First-principles data

formula, symmetry, theory, Voigt–Reuss–Hill shear modulus [GPa], Hill Young's modulus E_H [GPa], c11 [GPa], c12 [GPa], c13 [GPa], c33 [GPa]
rhombohedral Sc₂InS, "R-3m, no. 166", MACE-MPA-0 (machine-learned potential), 42.49, 107.5, 127.0, 42.13, 52.75, 137.8